Calculations on the dissociative (e, 2e) ionisation of an isolated In(allyl) molecule into a singly charged indium cation and neutral allyl with B2GP-PLYP-D3(BJ)//ωB97X-D3(BJ) (remark: not checked against measurements; a structure keeps a stray imaginary mode) yield a 0 K thermochemical limit for the reaction of 7.71 eV.